DFT results

Q: What does HSE06+D3(BJ) give for As3S2 (space group C2/m)?
A: The density of states within about 0.4 eV of the Fermi level is 0.305 states/eV per atom.

Q: What does DFT (r2SCAN) give for a neutral vacancy on the Co sublattice (site 2 of 4) in Co7Ge4 (space group P-6m2) (simulation box of 33 atoms)?
A: The density of states within about 0.4 eV of the Fermi level is 0.617 states/eV per atom, the spin polarisation near the Fermi level is -41.85 %, the net spin moment of the cell is 25.68 μB and the largest spin moment on one atom is 2.135 μB.

Q: What does hybrid DFT (HSE06) give for a neutral vacancy on the Fe sublattice (11-fold site) in ordered Fe5Ga0.5Al2.5 (space group C2) (simulation box of 32 atoms) (remark: doubtful: the cells may differ in a second way, such as a distortion that only some of them made, so their differences needn't come from the stated change)?
A: The density of states within about 0.4 eV of the Fermi level is 0.318 states/eV per atom, the spin polarisation near the Fermi level is -24.11 %, the net spin moment of the cell is 50.34 μB and the largest spin moment on one atom is 3.015 μB.

Q: What does DFT (PBEsol) give for Co4Ni4Ti (space group I4/mmm)?
A: The density of states within about 0.4 eV of the Fermi level is 1.150 states/eV per atom, the spin polarisation near the Fermi level is -54.87 %, the largest spin moment on one atom is 1.373 μB and the energy of mixing from TiNi8 and TiCo8 in the I4/mmm structure is 18.72 meV/atom.

Q: What does hybrid DFT (HSE06) give for CCrN4Ti4 (space group C2/m) (remark: not the ground state; doubtful: the average over energy may be far from the value at the Fermi level itself, and can even change the other way)?
A: The density of states within about 0.4 eV of the Fermi level is 0.251 states/eV per atom.

Task: estimate the DFT (r2SCAN) result for a neutral N interstitial in ordered Mg7In0.5Ga0.5 (space group P4/mmm) (simulation box of 64 atoms) (remark: doubtful).
Answer: density of states within about 0.4 eV of the Fermi level 0.344 states/eV per atom

Task: estimate the TASK result for a neutral Pt vacancy in Mg5Pt4Zn4 (space group P-1) (26-atom cell).
Answer: density of states within about 0.4 eV of the Fermi level 0.270 states/eV per atom

Q: What does r2SCAN+SOC give for Au15Ca12Ga (space group R-3)?
A: The density of states within about 0.4 eV of the Fermi level is 0.437 states/eV per atom.

Q: What does BEEF-vdW give for a neutral Ni-on-Al antisite (site 3 of 3) in Y2NiAl8 (space group P4/mmm) (33-atom cell)?
A: The density of states within about 0.4 eV of the Fermi level is 0.328 states/eV per atom.

Q: What does DFT (r2SCAN) give for Li substituting for Pd in BaPdAg2Ga4 (space group R-3m) (1 in 4)?
A: The density of states within about 0.4 eV of the Fermi level is 0.370 states/eV per atom.

Task: estimate the DFT (PBEsol) result for a Nb-for-Hf substitution (site 4 of 4) in Hf4N7TiV2 (space group R3m) (with 25% niobium) (remark: not the ground state; doubtful).
Answer: density of states within about 0.4 eV of the Fermi level 0.490 states/eV per atom

Q: What does r2SCAN+SOC give for a neutral vacancy on the Hf sublattice (site 3 of 3) in Hf5MoN6 (space group P-6m2) (simulation box of 48 atoms)?
A: The density of states within about 0.4 eV of the Fermi level is 0.339 states/eV per atom.

Task: estimate the DFT (PBEsol) result for Mg substituting for Ir in NbIr3 (space group Pm-3m) (4.17% Mg).
Answer: density of states within about 0.4 eV of the Fermi level 0.444 states/eV per atom

Q: What does hybrid DFT (HSE06) give for Fe2GaO9Sr3 (space group P-3m1)?
A: The density of states within about 0.4 eV of the Fermi level is 0.096 states/eV per atom, the spin polarisation near the Fermi level is 95.26 % and the largest spin moment on one atom is 3.326 μB.

Task: estimate the hybrid DFT (HSE06) result for a N-for-C substitution in AuC2Nb4Si (space group P-6m2) (1 of 8 replaced).
Answer: density of states within about 0.4 eV of the Fermi level 0.362 states/eV per atom

Task: estimate the hybrid DFT (HSE06) result for neutral Mg on the Al site in AlMgRh2 (space group P4/mmm) (simulation box of 32 atoms).
Answer: density of states within about 0.4 eV of the Fermi level 0.259 states/eV per atom

Task: estimate the r2SCAN+rVV10 result for HfSe8TaZr2 (space group P2/m).
Answer: density of states within about 0.4 eV of the Fermi level 0.300 states/eV per atom

Task: estimate the DFT (r2SCAN) result for W substituting for Mo (8-fold site) in Nb4Mo3Ru7 (space group P2/m) (1 in 6).
Answer: density of states within about 0.4 eV of the Fermi level 0.611 states/eV per atom

Q: What does r2SCAN+SOC give for ordered TiV4Ge0.5Si2.5 (space group P1)?
A: The density of states within about 0.4 eV of the Fermi level is 0.751 states/eV per atom.

Q: What does TM give for a Ga-for-Al substitution in Al2LaMgPt4 (space group R-3m) (1 of 8 replaced)?
A: The density of states within about 0.4 eV of the Fermi level is 0.390 states/eV per atom.

Q: What does optB88-vdW give for L12 Rh3Ta?
A: The density of states within about 0.4 eV of the Fermi level is 0.629 states/eV per atom.

Task: estimate the DFT (PBEsol) result for a neutral vacancy on the Sc sublattice (site 2 of 2) in ordered ScRu2Ga0.5Al0.5 (space group P4/mmm) (simulation box of 32 atoms).
Answer: density of states within about 0.4 eV of the Fermi level 0.814 states/eV per atom

Q: What does DFT (r2SCAN) give for CrMn2Si (space group P4/mmm) (remark: doubtful: a missing or small moment may come from starting with too little spin, or none)?
A: The density of states within about 0.4 eV of the Fermi level is 0.613 states/eV per atom.

Task: estimate the r2SCAN+rVV10 result for a Ta-for-Sr substitution in cubic perovskite FeO3Sr (space group Pm-3m) (1 of 7 replaced).
Answer: density of states within about 0.4 eV of the Fermi level 0.195 states/eV per atom, spin polarisation near the Fermi level 3.34 %, net spin moment of the cell 30.77 μB and largest spin moment on one atom 3.661 μB